Computed values

Calculations on the [Ta(C4H2O4)(OH)3(H2O)] species in an aqueous medium (octahedral, singlet, ligand bound by 2 carboxyl O; ligand, in any protonation state: maleate) with ωB97M-V/SMD//B3LYP-D4 with 12 explicit outer waters yield a total IAO charge on the outer water molecules of 0.17 e.

With ωB97M-V/SMD//B3LYP-D4 with 12 explicit outer waters, we obtain for [Bi(C2H6O7P2)(H2O)6]⁺(aq) (dodecahedral, singlet, ligand bound by 2 phosphoryl O, protonated at alcohol O and phosphoryl O ×2; ligand, in any protonation state: 1-hydroxyethane-1,1-diphosphonate) a total IAO charge on the outer water molecules of 0.46 e.

Calculations on the [In(C6H4O2)(OH)(H2O)3] species in an aqueous medium (octahedral, singlet, ligand bound by 2 phenolic O; ligand, in any protonation state: catecholate) with ωB97M-V/SMD//B3LYP-D4 with 12 explicit outer waters yield a total IAO charge on the outer water molecules of 0.07 e.

Calculations on the [Pb(C3H2O4)(H2O)3] species in an aqueous medium (seesaw, singlet, ligand bound by 1 carboxyl O; ligand, in any protonation state: malonate) with ωB97M-V/SMD//B3LYP-D4 with 12 explicit outer waters yield a total IAO charge on the outer water molecules of -0.07 e.

With ωB97M-V/SMD//B3LYP-D4 with 12 explicit outer waters, we obtain for [Co(NH3)(OH)(H2O)4]⁺(aq) (octahedral quartet, three unpaired electrons) (remark: a structure keeps a stray imaginary mode) a total IAO charge on the outer water molecules of 0.15 e.

Calculations on the aqueous [Ta(HPO4)(OH)4(H2O)]⁻ ion (octahedral, singlet, ligand bound by 1 phosphoryl O, protonated at phosphoryl O; ligand, in any protonation state: phosphate) with ωB97M-V/SMD//B3LYP-D4 with 12 explicit outer waters yield a total IAO charge on the outer water molecules of -0.21 e.

With ωB97M-V/SMD//B3LYP-D4 with 12 explicit outer waters, we obtain for [Ba(HO2)(H2O)8]⁺(aq) (capped square antiprismatic, singlet, ligand bound by 1 O, protonated at O; ligand, in any protonation state: peroxide) a total IAO charge on the outer water molecules of 0.19 e.

Calculations on aqueous [Ni(C2H3O3)(H2O)4]⁺ (octahedral, triplet, ligand bound by 1 alcohol OH and 1 carboxyl O, protonated at coordinated alcohol O; ligand, in any protonation state: glycolate) with ωB97M-V/SMD//B3LYP-D4 with 12 explicit outer waters yield a total IAO charge on the outer water molecules of 0.32 e.

With ωB97M-V/SMD//B3LYP-D4 with 12 explicit outer waters, we obtain for [Fe(C2H3N3)2(H2O)4]3+ in water (octahedral, sextet, ligand bound by 2 ring N, protonated at ring N ×2; ligand, in any protonation state: 1,2,4-triazole) a total IAO charge on the outer water molecules of 0.71 e.

Calculations on aqueous [CdF2(OH)(H2O)3]⁻ (octahedral, singlet) with ωB97M-V/SMD//B3LYP-D4 with 12 explicit outer waters yield a total IAO charge on the outer water molecules of -0.34 e.

With ωB97M-V/SMD//B3LYP-D4 with 12 explicit outer waters, we obtain for the MoO2(O2)2²⁻ ion in water solution (roughly pentagonal pyramidal, singlet, ligand bound by 4 O; ligand, in any protonation state: peroxide) a total IAO charge on the outer water molecules of -0.55 e.

Calculations on aqueous [In(C6H4N3)(H2O)5]²⁺ (octahedral, singlet, ligand bound by 1 ring N; ligand, in any protonation state: benzotriazole) with ωB97M-V/SMD//B3LYP-D4 with 12 explicit outer waters yield a total IAO charge on the outer water molecules of 0.57 e.